[HSE06 hybrid DFT] ZrIn2(001) slab (I41/amd, #141), slab thickness = 13.6 Å: theoretical energy gap = 0.00 eV
[HSE06 hybrid DFT] TiTa2Te4 (C2/m, #12): net magnetic moment μ = 0.22 μ_B/atom
[AM05] Ti4Ta2C5 (C2/m), (110) surface, 13.3 Å film: theoretical energy gap = 0.00 eV
[r2SCAN meta-GGA] MgAu4Zn2Al(10-10) slab (R-3m, #166), slab thickness = 3.9 Å: γ_surf = 0.98 J m-2
[GW (G0W0@r2SCAN)] breyite (CaSiO3), selenium at the oxygen position (site 1 of 9), 1/36 substitution: theoretical largest gap near EF = 6.226 eV, theoretical energy separation between the highest filled and lowest empty states = 6.226 eV
[r2SCAN meta-GGA] Cd2SPo (I-42d, #122): effective mass of electrons = 0.05 m₀
[PET-OMat-S+D3(BJ) (machine-learned potential)] SrScAgTe2Se (Cmc21, #36): bulk modulus B0 = 45 GPa
[r2SCAN+SOC] Zr5SnGe2 (Fmmm, #69), aluminum at the tin position, 1/4 substitution: near-Fermi-level density of states (DOS, window half-width ≈ 0.4 eV) = 0.925 states/eV per atom
[DFT (PBEsol)] MgPb3S2Se2 (R3m, #160): atomic volume = 25.0 Å³/atom
[HSE06 hybrid DFT] CuAgSn2Zn2Mn2Se8 (C2, #5): atomic volume = 26.3 Å³/atom
[DFT (PBEsol)] LaRuAsO(100) slab (P4/nmm, #129), slab thickness = 6.1 Å: γ_surf = 1.54 J m-2
[HSE06 hybrid DFT] cinnabar (HgS), lead at the mercury position, 1/12 substitution (remark: doubtful: it includes the strain energy of another functional's geometry): energy of substitution = -0.20 eV